Computed values

formula & system & method & remark & nuclear quadrupole coupling constant C_Q of ¹⁷O [MHz] & quadrupolar asymmetry parameter η$_Q$ \\
\hline
amorphous mixed oxide of indium, gallium and zinc in the atomic proportions 3:2:1 & O atom (bonded to 2 In, 1 Ga and 1 Zn at 1.91 to 2.24 Å), defect-free, quenched sample 4 & r2SCAN meta-GGA & such values missed their lab check; a learned potential made the glass & 3.27 & 0.14 \\